DFT results

Calculations on a silicon–oxygen defect pair (Si_B–O_N) in c-BN (charge +1, spin 1/2, about Cs symmetry, nucleus: N with 3 B at 1.56 to 1.57 Å and 1 Si at 1.69 Å, 3.09 Å from the atom with the most spin, mean of 2 alike) with PBEsol on HSE06 geometries (remark: this charge is never the stable one) yield an a_iso(¹⁴N) of 4.75 MHz, an axial part b of the ¹⁴N hyperfine interaction (A∥ = a_iso + 2b) of 0.99 MHz, a quadrupolar coupling constant C_Q for nitrogen-14 of -0.63 MHz and a Voronoi spin population of the atom of 0.021 electrons. Calculations on interstitial Rh in beta-Si3N4 (P63/m) (charge 0, spin 1/2, about C1 symmetry, nucleus: N with 3 Si at 1.75 Å and 1 Rh at 2.38 Å, 2.38 Å from the atom with the most spin) with HSE06 yield an a_iso(¹⁴N) of 5.51 MHz, an axial part b of the ¹⁴N hyperfine interaction (A∥ = a_iso + 2b) of 1.52 MHz, a quadrupolar coupling constant C_Q for nitrogen-14 of -1.46 MHz, an asymmetry parameter η of 0.17, a Voronoi spin population of the atom of 0.021 electrons and a net s-electron spin within the atom's projector augmented-wave sphere of 0.002 electrons. With HSE06, we obtain for Ru on Al's site in wurtzite AlN (P63mc) (charge 0, spin 1/2, about C1 symmetry, nucleus: N with 3 Al at 1.84 to 1.88 Å and 1 Ru at 2.02 Å, 2.02 Å from the atom with the most spin, the higher in isotropic coupling's size of 2 such) an a_iso(¹⁴N) of 9.89 MHz, an axial part b of the ¹⁴N hyperfine interaction (A∥ = a_iso + 2b) of 4.49 MHz, a quadrupolar coupling constant C_Q for nitrogen-14 of -0.87 MHz, an asymmetry parameter η of 0.78, a Voronoi spin population of the atom of 0.071 electrons and a net s-electron spin within the atom's projector augmented-wave sphere of 0.004 electrons. With r2SCAN on HSE06 geometries, we obtain for Li on Ga's site next to Si on Ga's site in wurtzite GaN (P63mc) (charge +1, spin 1, about C1 symmetry, nucleus: N with 3 Ga at 1.94 to 1.95 Å and 1 Li at 2.31 Å, with the most spin, mean of 2 alike) (remark: in a test radical the isotropic part was over 25% off the all-electron value) an a_iso(¹⁴N) of 22.1 MHz and an axial part b of the ¹⁴N hyperfine interaction (A∥ = a_iso + 2b) of 15.4 MHz.